Calculated properties

Compound & Symmetry & Case & Theory & Result \\
\hline
KNa$_{8}$V$_{3}$O$_{3}$S$_{9}$ & #4 & temperature: 300 & Boltzmann equation in r2SCAN & mean fractional phonon linewidth at room temperature from r²SCAN Boltzmann transport calculations 8.04 % \\
BiCuOSe & #129 & temperature: 300 & Boltzmann equation in r2SCAN+rVV10 & mean fractional phonon linewidth at room temperature from r²SCAN Boltzmann transport calculations 13.81 % \\
ScCr(BO3)2 & R-3 & temperature: 300 & Boltzmann equation in r2SCAN & mean fractional phonon linewidth at room temperature from r²SCAN Boltzmann transport calculations 0.70 %; off-diagonal share of the lattice thermal conductivity at room temperature from r2SCAN Boltzmann transport 1.29 % \\
Tl$_{2}$In$_{2}$Ga$_{2}$Te$_{9}$ & #81 & temperature: 300 & Boltzmann equation in r2SCAN+rVV10 & mean fractional phonon linewidth at room temperature from r²SCAN Boltzmann transport calculations 5.42 %; off-diagonal share of the lattice thermal conductivity at room temperature from r2SCAN Boltzmann transport 28.28 % \\
FeAlN$_{2}$ & #115 & - & Boltzmann equation in r2SCAN & mean fractional phonon linewidth at room temperature from r²SCAN Boltzmann transport calculations 0.30 % \\
MgSn$_{4}$Te$_{5}$ & #87 & temperature: 300 & Boltzmann equation in r2SCAN+rVV10 & mean fractional phonon linewidth at room temperature from r²SCAN Boltzmann transport calculations 10.68 % \\
Cs$_{2}$MgHg$_{2}$Te$_{4}$ & #15 & temperature: 300 & Boltzmann equation in r2SCAN+rVV10 & mean fractional phonon linewidth at room temperature from r²SCAN Boltzmann transport calculations 30.99 % \\
Tl$_{2}$InGaTe$_{4}$ & #15 & - & Boltzmann equation in r2SCAN+rVV10 & mean fractional phonon linewidth at room temperature from r²SCAN Boltzmann transport calculations 14.04 % \\
TlCu$_{3}$S$_{2}$ & #14 & - & Boltzmann equation in r2SCAN & mean fractional phonon linewidth at room temperature from r²SCAN Boltzmann transport calculations 25.87 % \\
Tl$_{2}$CdSnTe$_{4}$ & #121 & temperature: 300 & Boltzmann equation in r2SCAN & mean fractional phonon linewidth at room temperature from r²SCAN Boltzmann transport calculations 15.70 % \\
RbAu3SnSi2Te6 & P3 & temperature: 300 & Boltzmann equation in r2SCAN+rVV10 & mean fractional phonon linewidth at room temperature from r²SCAN Boltzmann transport calculations 10.47 % \\
Pd$_{3}$Pt$_{5}$Se$_{8}$ & #47 & - & Boltzmann equation in r2SCAN & mean fractional phonon linewidth at room temperature from r²SCAN Boltzmann transport calculations 0.47 % \\
AgTe & Pbca & temperature: 300 & Boltzmann equation in r2SCAN+rVV10 & mean fractional phonon linewidth at room temperature from r²SCAN Boltzmann transport calculations 15.87 % \\
AuAlTe2 & Ibam & temperature: 300 & Boltzmann equation in r2SCAN+rVV10 & mean fractional phonon linewidth at room temperature from r²SCAN Boltzmann transport calculations 10.01 % \\
CuSi$_{2}$O$_{5}$ & #58 & temperature: 300 & Boltzmann equation in r2SCAN & mean fractional phonon linewidth at room temperature from r²SCAN Boltzmann transport calculations 1.93 %; off-diagonal share of the lattice thermal conductivity at room temperature from r2SCAN Boltzmann transport 8.99 % \\
KP$_{3}$ & #1 & temperature: 300 & Boltzmann equation in r2SCAN & mean fractional phonon linewidth at room temperature from r²SCAN Boltzmann transport calculations 15.54 % \\
AcP & #194 & temperature: 300 & Boltzmann equation in r2SCAN & mean fractional phonon linewidth at room temperature from r²SCAN Boltzmann transport calculations 2.20 %; off-diagonal share of the lattice thermal conductivity at room temperature from r2SCAN Boltzmann transport 5.00 % \\
Rb4SnO4 & P-43n & - & Boltzmann equation in r2SCAN & mean fractional phonon linewidth at room temperature from r²SCAN Boltzmann transport calculations 9.80 % \\
Cs$_{2}$AgSbSe$_{4}$ & #2 & temperature: 300 & Boltzmann equation in r2SCAN+rVV10 & mean fractional phonon linewidth at room temperature from r²SCAN Boltzmann transport calculations 10.61 % \\
Rb$_{4}$Mg$_{3}$Hg$_{3}$Te$_{8}$ & #5 & - & Boltzmann equation in r2SCAN+rVV10 & mean fractional phonon linewidth at room temperature from r²SCAN Boltzmann transport calculations 8.36 % \\
TiPdPb & #115 & temperature: 300 & Boltzmann equation in r2SCAN & mean fractional phonon linewidth at room temperature from r²SCAN Boltzmann transport calculations 1.67 % \\
Y$_{2}$MnO$_{5}$ & #12 & temperature: 300 & Boltzmann equation in r2SCAN & mean fractional phonon linewidth at room temperature from r²SCAN Boltzmann transport calculations 0.96 %; off-diagonal share of the lattice thermal conductivity at room temperature from r2SCAN Boltzmann transport 2.29 % \\
CrWO$_{4}$ & #12 & temperature: 300 & Boltzmann equation in r2SCAN & mean fractional phonon linewidth at room temperature from r²SCAN Boltzmann transport calculations 0.79 %; off-diagonal share of the lattice thermal conductivity at room temperature from r2SCAN Boltzmann transport 1.04 % \\
Na$_{2}$ZnPbSn$_{4}$ & #1 & - & Boltzmann equation in r2SCAN & mean fractional phonon linewidth at room temperature from r²SCAN Boltzmann transport calculations 20.80 % \\
Ru$_{2}$TaIn & #225 & temperature: 300, grain: 20 & Boltzmann equation in r2SCAN+rVV10 & mean fractional phonon linewidth at room temperature from r²SCAN Boltzmann transport calculations 0.40 %; off-diagonal share of the lattice thermal conductivity at room temperature from r2SCAN Boltzmann transport 1.00 % \\
YTaRu$_{4}$Sn$_{2}$ & #123 & temperature: 300 & Boltzmann equation in r2SCAN & mean fractional phonon linewidth at room temperature from r²SCAN Boltzmann transport calculations 0.35 %; off-diagonal share of the lattice thermal conductivity at room temperature from r2SCAN Boltzmann transport 1.04 % \\
TlGaTe$_{2}$ & #140 & temperature: 300 & Boltzmann equation in r2SCAN & mean fractional phonon linewidth at room temperature from r²SCAN Boltzmann transport calculations 18.22 % \\
Cs$_{3}$KSnO$_{4}$ & #9 & - & Boltzmann equation in r2SCAN & mean fractional phonon linewidth at room temperature from r²SCAN Boltzmann transport calculations 8.20 % \\
Ag$_{2}$MgTe$_{2}$ & #164 & temperature: 300 & Boltzmann equation in r2SCAN+rVV10 & mean fractional phonon linewidth at room temperature from r²SCAN Boltzmann transport calculations 13.10 % \\
ZnBe$_{15}$O$_{16}$ & #115 & temperature: 300 & Boltzmann equation in r2SCAN & mean fractional phonon linewidth at room temperature from r²SCAN Boltzmann transport calculations 0.25 %; off-diagonal share of the lattice thermal conductivity at room temperature from r2SCAN Boltzmann transport 1.11 % \\
NaSbTeSe & #160 & temperature: 300 & Boltzmann equation in r2SCAN+rVV10 & mean fractional phonon linewidth at room temperature from r²SCAN Boltzmann transport calculations 13.05 % \\
CuV$_{2}$O$_{6}$ & #14 & temperature: 300 & Boltzmann equation in r2SCAN & mean fractional phonon linewidth at room temperature from r²SCAN Boltzmann transport calculations 2.62 %; off-diagonal share of the lattice thermal conductivity at room temperature from r2SCAN Boltzmann transport 22.28 % \\